formula & space group & system & functional & strain normal to the (0001) plane [%] \\
\hline
LaYAlGaO6 & R3 & +1.5% biaxial strain in the (0001) plane & PBE & -0.839 \\
titanium aluminium carbide 312 MAX phase & - & -2% biaxial strain in the (0001) plane & r2SCAN & 0.898 \\